r2SCAN on r2SCAN+rVV10 geometries predicts that an N atom (in C4H12N2Ti; bonded to 2 C and Ti) of the adsorbed product of the step Ti(NMe2)3* → Ti(NMe2)2* + NMe2* (earlier: Ti(NMe2)4 dissociates at its bond to NMe2) on bare Ru(0001) slab (surface coverage 0.99 nm⁻²) (remark: the product may have lower forms) has a Bader charge of N (ground state) of -1.26 e.